Calculated properties

When a La(Hf) center in monoclinic HfO2 (No. 14) (charge +1, spin 1, about C1 symmetry, nucleus: Hf with 7 O at 2.04 to 2.18 Å, 2.04 Å from the atom with the most spin) is calculated with PBEsol on HSE06 geometries (remark: a lower, rearranged state exists; the isotropic part lacks core polarization), the ¹⁷⁷Hf isotropic hyperfine parameter a_iso is -9.45 MHz and the dipolar ¹⁷⁷Hf hyperfine coupling constant T (A∥ = a_iso + 2T) is 0.20 MHz.